compound; symmetry; case; functional; remark; result
ordered Hf0.25Zr0.25Ti0.5O2; Pmmm; biaxially strained by -1% in the (001) plane; PET-OMat-S (machine-learned potential); -; "strain energy Es 4.066 meV per atom; average in-plane stress (tensile positive) -5.626 GPa"
Pb2Zr2SSe5; Amm2; -; SevenNet-l3i5 (machine-learned potential); -; lowest zone-center optical phonon frequency (negative if imaginary) -50.22 1/cm
ordered InGa0.5Al0.5Se3; P-6m2; at 1 GPa; PET-MAD-S 1.6+D3(BJ) (machine-learned potential); -; volume 23.8 A^3/atom
LiAuTe (lithium gold telluride); P63/mmc; -; DFT-PBEsol; -; formation energy -0.40 eV atom⁻¹
Ga2AlP3; Cmc21; Cmc21 order with 33% unlike pairs; RPBE; doubtful: it includes the strain energy of another functional's geometry; energy per atom referenced to the Cmc21-ordered phase with 44% unlike pairs -0.479 meV per atom
Zr2TiMoS8 (zirconium titanium molybdenum sulfide); P2/m; +2% [100] uniaxial strain, lateral dimensions fixed; DFT (LDA); -; density of states within about 0.4 eV of the Fermi energy 0.414 states/eV per atom
In4Al2P3As3; P3m1; -; SevenNet-l3i5 (machine-learned potential); without LO-TO splitting; ω_max(Γ) 392 1/cm
Ru2CoNiSi8 (ruthenium cobalt nickel silicide); R3m; at 8 GPa; MACE-MPA-0 (machine-learned potential); -; volume 13.6 A^3/atom